Calculated properties

WHfN$_2$ (P4/mmm, no. 123) by r2SCAN meta-GGA (remark: the magnetic order is undecided) → net magnetic moment μ 0.00 μB/atom